At the HSE level, CoS₂O₆F₂ (space group P3̄) shows a magnetic moment of 0.27 μB/atom.
At the SOGGA level, VHfCr₂N₄ (space group R3m) shows a magnetic moment of 0.66 μB/atom.
According to GGA-PBEsol, a (010)-oriented NdO₂ surface (space group C2/m) (t_film = 4.0 Å) has a magnetic moment of 1.00 μB/atom.
At the vdW-DF2 level, a (110)-oriented USeTe surface (space group Pnma) (t_film = 7.3 Å) shows a magnetic moment of 0.67 μB/atom.
According to GGA-PBEsol, In₃ZnCo₄Ir₄Hf₄ (space group P4̄3m) has a magnetic moment of 0.20 μB/atom.
At the r²SCAN level, a (100)-oriented SnNi₂Pu₂ surface (space group P4/mbm) (t_film = 3.5 Å) (remark: not the ground state) shows a magnetic moment of 2.22 μB/atom.
According to GGA-PBEsol, a (101̄0)-oriented CrLiCs₂Br₆ surface (space group P3̄m1) (t_film = 12.9 Å) has a magnetic moment of 0.30 μB/atom.
At the r²SCAN level, a (100)-oriented GaCoGe surface (space group P4/nmm) (t_film = 11.8 Å) shows a magnetic moment of 0.09 μB/atom.
At the GGA-PBEsol level, a (110)-oriented Al₅Co₄Mn surface (space group P4/mmm) (t_film = 6.0 Å) shows a magnetic moment of 0.31 μB/atom.
According to GGA-PBEsol, the (100) surface of Fe2Co5Si (space group Pbam) (9.6 Å film) has a magnetic moment of 1.43 μB/atom.
At the r2SCAN+D3(BJ)-ATM level, MgVN2 (space group R-3m) shows a magnetic moment of 0.24 μB/atom.
According to r²SCAN, Pt₄Co₂Fe₃ (space group C2/m) has a magnetic moment of 1.62 μB/atom.